Compound, System, Functional, Remark, Result
SiO2 on Si(001) under 1.5% biaxial tension, Si atom (bonded to 4 O at 1.61 to 1.63 Å; 1.1 Å into the amorphous SiO2 from the interface) in a stack, PBEsol ΔSCF on HSE06 geometries, atoms' shifts narrowly missed their lab check; one small model of the interface; the frozen core made Si's shifts 12% too large in test molecules; includes this model's interface dipole, Si 2p CLS vs. mean BE inside the Si 3.46 eV; initial-state Si 2p core-level shift with respect to the average line position in the Si interior 1.60 eV; final-state contribution to the Si 2p core-level shift relative to the mean line inside the silicon 1.86 eV
xenon–bismuth neutral-atom pair in isolation, "energies in the center-of-mass system, collision at zero impact parameter, lowest state found", scalar-relativistic r²SCAN, "not checked against measurements; lacks spin-orbit coupling, which matters here", closest-approach distance at 1 eV 2.938 angstrom; closest-approach distance at 3 eV 2.445 angstrom; closest-approach distance at 10 eV 2.043 angstrom; closest-approach distance at 30 eV 1.710 angstrom; closest-approach distance at 100 eV 1.357 angstrom
gas-phase dissociative ionization e⁻ + Hnacnac → CH3NHCCHC(CH3)NCH3 + CH3⁺ + 2 e⁻, "parent molecule: N,N'-dimethyl-2,4-pentanediimine (enamine)", B2GP-PLYP-D3(BJ)//ωB97X-D3(BJ), this method's mean absolute error is over its lab check's limit, thermodynamic energy threshold E_thr at 0 K 14.00 eV
gas-phase reaction Ru(EtCp)(dmpd) + H2 → Ru(dmpd)H + EtCpH, "dmpd: 2,4-dimethylpentadienyl", PBE0-D3(BJ), not checked against measurements; the saddle lies below the separated products; oxidative addition wasn't searched, "enthalpy of activation, ΔH‡, at T = 298 K for a single step, with separated reactants as the zero of enthalpy 181.2 kJ/mol; ΔS‡ (298 K, 1 bar), one step, relative to separated reactants -114 J/(mol K)"